Computed values

Crystal; Space group; Functional; Volume per atom [Å^3/atom]
KScSe₂; R3̄m, #166; r²SCAN; 26.1